DFT results

When the reaction [C6H9]* + RuO4 → [C6H9]O2RuO2* at a full inhibitor layer of 1-hexyne (bound by BuCCH → C6H9* + ½ H2; 5.6 per nm²) on bare TiN(100) surface (A = 1.78 nm², P = 10 Pa) is calculated with transition-state theory on r2SCAN+rVV10 (remark: not checked against measurements; from a constrained structure, not a true saddle; its electronic state is in doubt; other bonds change too; the adsorbed precursor is ionized, so this holds only at about one per cell; the rate leaves out the wait in a deeper state, so may be far too fast; the top may be a constrained point on the way into the layer; with estimated vibrations), the common logarithm of the net per-site reaction rate in s⁻¹ at 150 °C, competition from other reactions ignored is 4.3, the common logarithm of the net per-site reaction rate in s⁻¹ at 250 °C, competition from other reactions ignored is 4.2 and the common logarithm of the net per-site reaction rate in s⁻¹ at 350 °C, competition from other reactions ignored is 4.2.
We ran transition-state theory on rev-vdW-DF2//r2SCAN+rVV10 on the reaction O-H* + MoO2Cl2 → O-MoO2Cl* + HCl at a full inhibitor layer of bis(dimethylamino)dimethylsilane (bound by SiMe2(NMe2)2 + H* → SiC4H12N* + C2H7N; 2.0 per nm²) on amorphous MoO3 with 4.1 OH per nm² (a model of molybdenum's native oxide) (1.46 nm² cell, gas at 10 Pa) (remark: not checked against measurements; from a constrained structure, not a true saddle; one patch of a glass that a learned potential made; with estimated vibrations) and found that its common logarithm of the net per-site reaction rate in s⁻¹ at 250 °C, competition from other reactions ignored is -2.6, its common logarithm of the net per-site reaction rate in s⁻¹ at 400 °C, competition from other reactions ignored is -2.3 and its common logarithm of the net per-site reaction rate in s⁻¹ at 550 °C, competition from other reactions ignored is -2.0.
We ran HSE06-D3(BJ)//r2SCAN+rVV10 on tetrakis(ethylmethylamido)hafnium adsorbed on Si(100)-(2×1), with one NH2 and one H on each dimer, and every NH2 on the same side of the row (1.18 nm² cell) (remark: not checked against measurements; crowded by its periodic images) and found that its adsorption energy for molecular (undissociated) adsorption, negative if favourable is -1.04 eV.
We ran transition-state theory on optB88-vdW//r2SCAN+rVV10 on the reaction O-H* + Si(nBu)(OH)3 → O-Si(nBu)(OH)2* + H2O (Si(nBu)(OH)3 = butyltrihydroxysilane) on a-SiO2 slab with 4.1 surface OH per nm² (A = 1.45 nm², P = 10 Pa) (remark: r2SCAN+rVV10 missed its lab check on sticking probabilities; one patch of a glass that a learned potential made; the slab has a lower form; with estimated vibrations) and found that its activation energy for reaction out of the adsorbed state from the Arrhenius equation at 250 °C is 1.25 eV, its log10(k_rev/s⁻¹) at 250 °C is -2.4 and its log10 of the reaction probability per surface collision at 250 °C is -5.8.
When H2 adsorbed on a full inhibitor layer of N,N-dimethylaniline (bound by PhNMe2 → C8H10N* + ½ H2; 2.0 per nm²) on clean (110) surface of molybdenum (supercell area of 1.54 nm²) is calculated with optB88-vdW//r2SCAN+rVV10 (remark: r2SCAN+rVV10 missed its lab check on layers' densities and losses), the adsorption energy for molecular (undissociated) adsorption, negative if favourable is -0.09 eV.
When the reaction C4H11OSi* → CH2* + C3H9OSi* at a full inhibitor layer of methoxytrimethylsilane (bound by SiMe3(OMe) → SiC4H11O* + ½ H2; 2.5 per nm²) on clean (0001) surface of ruthenium (supercell area of 1.57 nm²) is calculated with transition-state theory on optB88-vdW//r2SCAN+rVV10 (remark: r2SCAN+rVV10 missed its lab check on layers' densities and losses; an unconfirmed saddle; some of the layer's molecules broke further as it was packed; the products may lie far above their lowest places; with estimated vibrations), the log10(k_rev/s⁻¹) at 250 °C is 6.5.
We ran r2SCAN+rVV10 on the reaction Ir(MeCp)(chd) → Ir(MeCp)* + chd (Ir(MeCp)(chd) = (1,3-cyclohexadiene)(methylcyclopentadienyl)iridium) on a-Si3N4 surface bearing 4.3 NH2 groups and 4.3 NH groups per nm² (supercell area of 1.16 nm²) (remark: one patch of a glass that a learned potential made; the saddle covers only part of the step; the slab has a lower form) and found that its q_Bader of the reacting N atom at the transition state is -1.55 e and its q_Bader of the reacting Ir atom at the transition state is 0.60 e.
We ran transition-state theory on r2SCAN+rVV10 on the reaction O-H* + Hf(NEtMe)4 → O-Hf(NEtMe)3* + HNEtMe (Hf(NEtMe)4 = tetrakis(ethylmethylamido)hafnium) on hydroxyl-covered (-111) face of monoclinic-phase HfO2 with 2.3 singly coordinated and 2.3 bridging OH species per nm² (A = 1.31 nm², P = 10 Pa) (remark: this method missed its lab check on sticking probabilities) and found that its common logarithm of the net per-site reaction rate in s⁻¹ at 150 °C, competition from other reactions ignored is 4.1, its common logarithm of the net per-site reaction rate in s⁻¹ at 250 °C, competition from other reactions ignored is 4.1, its common logarithm of the net per-site reaction rate in s⁻¹ at 350 °C, competition from other reactions ignored is 4.0 and its common logarithm of the net per-site reaction rate in s⁻¹ at 450 °C, competition from other reactions ignored is 4.0.
We ran r2SCAN+rVV10 on the reaction [C6H6N]H* + Ru(EtCp)2 → [C6H6N]Ru(EtCp)* + EtCpH (Ru(EtCp)2 = bis(ethylcyclopentadienyl)ruthenium) at a full inhibitor layer of aniline (bound by aniline → aniline*; 0.9 per nm²) on amorphous Al2O3 with 7.2 F per nm² (1.11 nm² cell) (remark: not checked against measurements; an unconfirmed saddle; one patch of a glass that a learned potential made; the slab has a lower form) and found that its ETS relative to the separated reactants is 1.06 eV and its reaction barrier from the adsorbed state is 1.95 eV.
When the reaction SiH(NMe2)3 → SiH(NMe2)2* + NMe2* (SiH(NMe2)3 = tris(dimethylamino)silane) at a full inhibitor layer of butanethiol (bound by BuSH → C4H9S* + ½ H2; 6.1 per nm²) on clean (110) surface of tungsten (supercell area of 1.48 nm²) is calculated with r2SCAN+rVV10 (remark: not checked against measurements; from a constrained structure, not a true saddle), the ETS relative to the separated reactants is 9.02 eV, the reaction barrier from the adsorbed state is 9.47 eV and the ΔE‡ shift of the TS level by the inhibitor (inhibited − uninhibited, best site on each) is 11.11 eV.
When bis(ethylcyclopentadienyl)ruthenium adsorbed on Ge(100) (2×1) reconstructed surface with every dimer atom capped by one H (supercell area of 1.28 nm²) is calculated with r2SCAN+rVV10 (remark: not checked against measurements), the adsorption energy for molecular (undissociated) adsorption, negative if favourable is -0.66 eV.
When tricarbonyl(1,3-cyclohexadiene)ruthenium adsorbed on a full inhibitor layer of acetylacetone (enol) (bound by Hacac → C5H7O2* + ½ H2; 2.7 per nm²) on clean (111) surface of copper (supercell area of 1.48 nm²) is calculated with r2SCAN+rVV10 (remark: not checked against measurements; the inhibitors move aside, over an unknown barrier), the adsorption energy for molecular (undissociated) adsorption, negative if favourable is -0.35 eV.